{"formula": "V_O in amorphous In-Ga-Zn-O (In:Ga:Zn = 2:1:1 at. ratio)", "case": "independent structural model 3 with 171 atoms", "xc": "HISS + transition-state theory with r2SCAN prefactors", "remark": "a learned potential made the glass; not checked against measurements; the highest saddle's energy is only estimated", "Arrhenius Ea of defect diffusivity D, charge +2, 100–400 °C [eV]": 1.49, "log10 of the diffusion pre-exponential factor D0 in cm²/s, charge state +2, 100 to 400 °C": 0.2}
{"formula": "Si", "sg": "No. 227", "case": "perfect 60° dislocation with an interstitial Fe at its core,, Burgers vector 1/2⟨110⟩, line along ⟨110⟩, glide plane (111), core structure: glide set, with a 5/7 ring and its core atoms paired along the line, one defect per 15.4 Å of line", "xc": "DFT-r2SCAN", "remark": "not checked against measurements; an electronic state is unsure", "bulk defect level (+1/0) above Ev [eV]": 0.15}
{"formula": "tetragonal (P42/nmc) ZrO2 with Ce on 12.5% of the cation sites", "case": "clamped to the polar phase's (001) plane at 0% biaxial strain, in its own lowest orientation, one quasi-random Zr28Ce4O64 cell", "xc": "r2SCAN+rVV10", "remark": "not checked against measurements", "direction-averaged optical permittivity": 5.33}
{"formula": "dissociation of adsorbed MoNF5 into adsorbed MoNF4 and F on Mo/N-terminated β-Mo2N(001)", "xc": "optB88-vdW//rev-vdW-DF2", "remark": "this method puts whole depositions too far uphill", "reaction energy E_rxn, non-interacting separate adsorbates [eV]": -1.39}
{"formula": "(111) face of bare copper", "case": "ordered monolayer of the thiol C6HF5S (R-SH → RS* + ½ H2, R = pentafluorophenyl), 1-molecule cell, 3.04 molecules/nm²", "xc": "rev-vdW-DF2", "remark": "this kind of calculation missed its lab check; without the metal adatoms that real thiolates bind; such changes were mostly too negative", "overlayer-induced change in work function ΔW [eV]": 0.24}
{"formula": "clean amorphous InGaZnO4", "case": "N atom (bonded to 2 C and Si) of intact adsorbed SiH(NMe2)3, at a coverage of 0.86/nm²", "xc": "HSE06 ΔSCF on r2SCAN+rVV10 geometries", "remark": "its lab check passed, but had no case like this; one small patch, and a learned potential made the glass; at best metastable, as a reacted form is lower; a bond of the surface opens", "binding energy Eb of the nitrogen 1s level with respect to the vacuum level of the surface without adsorbates (calibrated to one measured line) [eV]": 404.22}
{"formula": "asymmetric (2 -3 5)/(-1 0 -1) boundary between MnP-type NiSi grains misoriented by 104° with oxygen in interstitial boundary sites", "case": "number 19 of 156 candidate sites, most stable first, ranked by a machine-learned force field, solute areal density 0.79 nm⁻²", "xc": "DFT-r2SCAN", "remark": "not checked against measurements; may depend on the cell's size", "segregation energy ΔE_seg from the energetically preferred site in bulk NiSi (negative = attractive) [eV]": -1.22}
{"formula": "gas-phase reaction WO2HI → WO2 + HI", "xc": "PBE0-D3(BJ)", "transition-state imaginary wavenumber (magnitude) [cm-1]": 604, "transition-state W-H bond length (bond being broken) [angstrom]": 2.863, "transition-state W-I bond length (bond being broken) [angstrom]": 2.883, "I···H separation in the TS structure for the nascent bond [angstrom]": 1.643}
{"formula": "RuO(C2H5)F3 on Ru(0001)", "xc": "rev-vdW-DF2", "remark": "this method missed its lab check", "ΔEf (vs. Ru(s), CH4(g), HF(g), H2O(g), H2(g)) [eV]": 0.99}
{"formula": "dissociative electron ionisation of an isolated SO2Cl2 molecule giving neutral SOCl2, O⁺ and 2 outgoing electrons", "xc": "r2SCAN-D4//ωB97X-D3(BJ)", "remark": "not checked against measurements", "thermochemical threshold at 0 K [eV]": 17.77}
{"formula": "acid–base equilibrium [Ga(H2PO4)(H2O)5]²⁺ ⇌ H⁺ + [Ga(H2PO4)(OH)(H2O)4]⁺ in aqueous medium", "case": "ligand, in any protonation state: phosphate", "xc": "DLPNO-CCSD(T)/CBS//B3LYP-D4 plus ωB97M-V/SMD solvation with no outer waters and a literature proton hydration energy", "remark": "the same calculation in ωB97M-V/SMD missed its lab check; the method's mean absolute error on like measurements is 4.4 log units", "pKa (25 °C)": -1.0}
{"formula": "B2 Ti1", "sg": "No. 191", "case": "V_Ti–O complex, nearest neighbors of O: 2 B", "xc": "RPBE on rescaled r2SCAN geometries", "remark": "not checked against measurements", "vacancy trapping energy of interstitial oxygen neglecting zero-point energy (positive when trapping is favorable) [eV]": 2.03, "Eb(O–vacancy) for interstitial O (positive = bound, incl. r²SCAN ZPE) [eV]": 2.07}